Simulation summary

Formula; Space group; Theory; Remark; net magnetic moment μ [μB per atom]
TlAuHfO5; P4212; DFT (r2SCAN); -; 0.00
V5Mn2Zn3; Pmmm; DFT (r2SCAN); -; 0.00
Ba4Tc3O12; R-3m; DFT-PBEsol; -; 0.01
Te2Br (ditellurium bromide); C2/m; r2SCAN+rVV10; -; 0.00
AgTiVO5; Pmn2_1; DFT (r2SCAN); -; 0.00
Ti5Ge; Cmcm; DFT (r2SCAN); -; 0.01
Ca2Pd2O5; Pm; DFT (r2SCAN); -; 0.00
Ga3WN5; Pc; DFT (r2SCAN); -; 0.00
Ag2MgSnSe4; I-42m; r2SCAN+rVV10; -; 0.00
RhAu3Sb2; P1; r2SCAN+rVV10; -; 0.00
Ba3Sn3N4; P1; DFT (r2SCAN); -; 0.00
VBS3; R-3; r2SCAN+rVV10; the magnetic order is undecided; 0.00